Formula; Symmetry; Method; Result
ZrTiS4; Pc, No. 7; PBE; average distance from Zr to its 7 nearest neighbors 2.621 angstrom
ZrWO4; Pc, No. 7; PBE; "average distance from Zr to its 7 nearest neighbors 2.168 angstrom; average distance from W to its 7 nearest neighbors 2.088 angstrom"
monoclinic zirconia; P21/c, No. 14; PBE; average distance from Zr to its 7 nearest neighbors 2.174 angstrom